First-principles data

## pristine monoclinic HfO2(001), F atom (bonded to Mo; F-Mo 1.81 Å; one of 2 alike) of intact adsorbed MoF6, adsorption density 0.95 nm⁻²
r2SCAN ΔSCF on r2SCAN+rVV10 geometries results
remark: its lab check passed, but had no case like this; the surface is metastable, as it has a lower form; partly dissociated, with a bond stretched by over 18%; at best metastable, as a reacted form is lower; a bond of the surface opens; less sure, as electrons probably drifted into a level that the hole pulls down
BE(F 1s) relative to E_vac of the surface prior to adsorption (single-line experimental calibration): 691.28 eV